TiWFe4Al2 (R3m), (10-11) surface by r2SCAN -> γ_surf 2.30 J m⁻²
Fe₃GaGe₂(10-10) (No. 191) by r2SCAN -> γ_surf 1.63 J m⁻²
PbSnNb₂S₄(0001) (No. 164) by r²SCAN+rVV10 -> γ_surf 0.23 J m⁻²
Pd₃B(100) (No. 63) by r2SCAN -> γ_surf 1.30 J m⁻²
MgSi₂O₅(001) (No. 67) by r2SCAN -> γ_surf 1.02 J m⁻²
B1 ZnO(311) by r2SCAN -> γ_surf 1.18 J m⁻²
BaSr₁₁Fe₈O₂₄(001) (No. 12) by r2SCAN -> γ_surf 0.73 J m⁻²
Ga2BAs3 (Cc), (33-1) surface by r2SCAN -> γ_surf 0.81 J m⁻²